{"formula": "IrCl(CO)₃* dissociation to Ir(CO)₃* + Cl* on Cl/Ir(111) with an initial coverage of 6.8 Cl atoms/nm²", "case": "lateral cell area: 1.03 nm²", "xc": "r²SCAN+rVV10//rev-vdW-DF2", "remark": "the same calculation in rev-vdW-DF2 missed its lab check on clean surfaces' barriers; the barrier may be too high, as the path starts above the reactants' lowest state; the saddle has no imaginary mode on a rigid slab", "barrier height from the adsorbed reactant to the transition state [eV]": 0.67, "transition-state energy referenced to the vapour-phase reactant [eV]": -1.37, "difference in gas-referenced transition-state energy between the covered and clean surfaces (covered − clean) [eV]": 2.39}
{"formula": "carbon-depositing step CH₂C(O)CHC(C)O* → CH₂C(O)CHCO* + C* on the (100) face of rhodium", "xc": "RPBE//rev-vdW-DF2", "barrier height from the adsorbed reactant to the transition state [eV]": 1.00}